DFT results

| crystal | symmetry | system | functional | remark | result |
|---|---|---|---|---|---|
| CsLaS₂ | P6₃/mmc, no. 194 | lattice parameters set to CsTbS₂ values | r2SCAN meta-GGA | - | lowest zone-centre optic mode frequency (negative when imaginary) 44.12 cm⁻¹ |
| Rh7Co | Fm-3m | - | MACE-MPA-0 (machine-learned potential) | not the ground state | lowest zone-centre optic mode frequency (negative when imaginary) 101.6 cm⁻¹ |
| calcium zirconium trioxide | R3̄, no. 148 | - | rigid-ion Morse (force field) | - | lowest zone-centre optic mode frequency (negative when imaginary) 212.7 cm⁻¹ |
| AuCuPd₂Sc₂ | Amm2, no. 38 | lattice parameters set to Sc₂Pd₂AgAu values | r2SCAN meta-GGA | - | lowest zone-centre optic mode frequency (negative when imaginary) 24.67 cm⁻¹ |
| I₃PZn₃ | Pm, no. 6 | under uniaxial strain of -3.6% in the [100] direction | r2SCAN meta-GGA | - | lowest zone-centre optic mode frequency (negative when imaginary) 37.00 cm⁻¹; direction-averaged optical dielectric constant 5.449; polarization-averaged long-wavelength refractive index 2.334 |
| Mg2Zn3Se4Te | R3m | -2.4% uniaxial strain along [1-100] | DFT (PBEsol) | - | lowest zone-centre optic mode frequency (negative when imaginary) 22.16 cm⁻¹ |
| AlB₂LuO₆ | R3̄, no. 148 | - | r2SCAN meta-GGA | - | lowest zone-centre optic mode frequency (negative when imaginary) 141.4 cm⁻¹; direction-averaged optical dielectric constant 3.190; polarization-averaged long-wavelength refractive index 1.786; double refraction (n_e − n_o) -0.074 |
| Al₂NbW₅ | P4̄m2, no. 115 | - | PET-OMAD-S (machine-learned potential) | - | lowest zone-centre optic mode frequency (negative when imaginary) 107.1 cm⁻¹ |
| HfReS₈Sn₂ | C2/m, no. 12 | - | r2SCAN meta-GGA | - | lowest zone-centre optic mode frequency (negative when imaginary) 22.22 cm⁻¹ |
| Sr2CuAl | R3m | on the lattice of Sr2PtAl | r2SCAN meta-GGA | - | lowest zone-centre optic mode frequency (negative when imaginary) 67.67 cm⁻¹ |
| Pb₂S₃SeSn₂ | R3̄m, no. 166 | under uniaxial strain of -4.5% in the [0001] direction | DFT-LDA | - | lowest zone-centre optic mode frequency (negative when imaginary) -32.65 cm⁻¹ |
| N₃Ti₅W | P3m1, no. 156 | - | DFT (PBEsol) | - | lowest zone-centre optic mode frequency (negative when imaginary) -71.73 cm⁻¹ |